Computed values

We ran r²SCAN+SOC on CsAlTe2 in C2/c (remark: doubtful: it includes the strain energy of another functional's geometry) and found that its energy of formation is -1.02 eV/atom. We ran r2SCAN on a substitutional aluminum impurity at the silicon site (site 3 of 10) in Si5C in Cm, #8 (substitution level 1/30) and found that its density of states within about 0.4 eV of the Fermi level is 0.062 states/eV per atom. When the SrMgSe2(11-20) surface in R-3m, #166 (t_film = 10.3 Å) is calculated with LDA (remark: doubtful: it includes the strain energy of another functional's geometry), the surface energy is 0.81 J/m2. When a sheet of Zr3TaSe7Te in Cm, #8 (1 monolayer) is calculated with LDA (remark: doubtful), the work function is 5.21 eV. When SnGeSe3 in P-31m is calculated with LDA, the density of states within about 0.2 eV of the Fermi level is 0.454 states/eV per atom. When a substitutional palladium impurity at the gold site in Y2AuZn in P4/mmm, #123 (substitution level 1/8) is calculated with HSEsol, the density of states within about 0.4 eV of the Fermi level is 0.484 states/eV per atom. We ran PBEsol on a substitutional beryllium impurity at the iridium site in CuAu-type NbIr (substitution level 1/16) and found that its substitution energy is 1.22 eV. We ran rVV10 on a sheet of Ta2Mo3S10 in Cm, #8 (N = 2 layers) and found that its calculated band gap is 0.00 eV. We ran PET-OMat-S+D3(BJ) (machine-learned potential) on a substitutional antimony impurity at the sulfur site (next to 4 Cd) in Cd3HgS4 in P-4m2, #115 (substitution level 1/16) and found that its substitution energy is 2.67 eV. We ran HSE06 on neutral hydrogen at an interstitial site in Cu2MnZrS4 in Fmm2, #42 (32-atom host supercell) and found that its calculated widest gap near the Fermi level is 1.313 eV, its calculated gap between filled and empty levels is 1.313 eV, its net spin moment of the cell is 1 μB and its largest spin moment on one atom is 4.293 μB. We ran TM on a neutral yttrium antisite on the palladium site (next to 3 Tl and 6 Y) in YPdTl in P31m, #157 (27-atom host supercell) and found that its density of states within about 0.4 eV of the Fermi level is 0.618 states/eV per atom. When a neutral Al-on-Ca antisite (4-fold site) in Ca4ZnAl in P4/mmm (24-atom cell) is calculated with HSE06, the density of states within about 0.4 eV of the Fermi level is 0.546 states/eV per atom. When the Zr2Ni2GeSb(110) surface in I-42d, #122 (t_film = 4.2 Å) is calculated with PBEsol, the surface energy is 1.79 J/m2. When a (11-20) film of BaLa3 (ca. 11 Å thick) is calculated with PBEsol, the work function is 2.65 eV. We ran r2SCAN on a neutral fluorine-site vacancy (site 3 of 5) in BaAgF5 in P-1, #2 (28-atom host supercell) and found that its largest shift of a host atom is 1.851 Å. When O substituting for S (3-fold site) in Bi5S8 in F-43m (1 in 16) is calculated with PBEsol, the density of states within about 0.4 eV of the Fermi level is 0.360 states/eV per atom.